[r2SCAN] NbMo3C2N2 [P3m1], under +1.2% of biaxial strain in the (0001) plane: density of states within about 0.4 eV of the Fermi energy = 0.297 states/eV per atom
[LAK] TaNbMo2Al12 [No. 47], neutral V_Al defect (site 3 of 6), 32 atoms per supercell: density of states within about 0.4 eV of the Fermi energy = 0.212 states/eV per atom
[rSCAN] Co3S4 [Fd-3m]: density of states within about 0.4 eV of the Fermi energy = 0.665 states/eV per atom
[r2SCAN] YNb6Sn6 [No. 191]: density of states within about 0.4 eV of the Fermi energy = 0.378 states/eV per atom